Simulation summary

- AgLuMo2O8 (space group No. 164), at 15 GPa: hybrid DFT (HSE06) effective mass of electrons 1.48 m0
- C8H7ClO2Ru (space group No. 2): optB88-vdW (remark: doubtful) effective mass of electrons 3.21 m0
- SrLa2S2F4 (space group I4/mmm): OFR2 effective mass of electrons 0.57 m0
- Cd4Se5Sn (space group No. 82): mBJ effective mass of electrons 2.83 m0
- CdTe (space group P42/mnm), +3.38% shear strain between [001] and [110]: DFT (PBEsol) effective mass of electrons 0.07 m0 [experimental value: unstrained CdTe (F-43m): electron mass 0.11 m_e (density-of-states)]
- AgNbO3 (silver niobium oxide) (space group No. 148): TASK effective mass of electrons 1.67 m0
- Mg4SSe3 (space group Pmm2): DFT (r2SCAN) effective mass of electrons 0.24 m0
- Cl6CsMnSc (space group No. 149): DFT (r2SCAN) (remark: doubtful) effective mass of electrons 4.11 m0
- delafossite CuO2Sc (space group No. 166), +1.5% biaxial strain in the (11-20) plane: TASK effective mass of electrons 0.77 m0
- Li5PSe (space group No. 123): vdW-DF3-opt2 effective mass of electrons 0.47 m0
- MgSTe3Zn3 (space group No. 38), +2% uniaxial strain along [100]: BLYP (remark: doubtful: the differences between the cells may be largely numerical noise or rounding) effective mass of electrons 0.10 m0
- SnBi4S7 (space group Cm): DFT (r2SCAN) effective mass of electrons 0.28 m0
- C10H6S2 (space group No. 2), at 0.5 GPa: r2SCAN+D3(BJ) effective mass of electrons 1.38 m0
- C4Cl3CoO4Pb (space group R3), on the lattice of C4Cl3CoO4Ge: HISS effective mass of electrons 2.36 m0
- carbon dioxide-I, at 1 GPa: HSE06+D3 effective mass of electrons 0.70 m0
- C18H10Cl2N2 (space group P21/c): PBEsol+D3(BJ) (remark: doubtful) effective mass of electrons 4.04 m0